First-principles data

Task: estimate the r2SCAN on HSE06 geometries result for the In_Hf defect in ferroelectric orthorhombic hafnium(IV) oxide (charge +1, spin 1, about C1 symmetry, nucleus: Hf with 7 O at 2.04 to 2.21 Å, 2.18 Å from the atom with the most spin) (remark: a lower, rearranged state exists; the electron may be partly the host's own; the isotropic part lacks core polarization).
Answer: A_iso(¹⁷⁷Hf) -9.30 MHz and dipolar ¹⁷⁷Hf hyperfine coupling constant T (A∥ = a_iso + 2T) -0.28 MHz